Calculated properties

Be2SiCN4 [I2_12_12_1] by r²SCAN => average nearest-neighbor distance around Si (CN = 2) 1.713 Å
Si3GeC6 [Cm] by HSE06 => average nearest-neighbor distance around Si (CN = 2) 1.887 Å, average nearest-neighbor distance around Ge (CN = 2) 1.900 Å
B2Si3GeP2 [C2] by HSE06 => average nearest-neighbor distance around Si (CN = 2) 2.014 Å, average nearest-neighbor distance around Ge (CN = 2) 2.075 Å
Y4SiGe3 [Cm] by r²SCAN => average nearest-neighbor distance around Si (CN = 2) 2.592 Å, average nearest-neighbor distance around Ge (CN = 2) 2.650 Å